Simulation summary

r2SCAN+rVV10 gives a neutral Ga-on-Pd antisite (site 5 of 5) in VPd14Ga (P4/mmm) (32-atom cell, from the pure elements) (remark: doubtful: it includes the strain energy of another functional's geometry) a defect formation energy of -1.75 eV.

PET-OMat-S (machine-learned potential) gives a neutral missing S atom (V_S) (3-fold site) in rhombohedral Rh₃S₈ (rhodium sulfide) (#148) (33-atom supercell, Rh-rich conditions) a defect formation energy of 0.98 eV.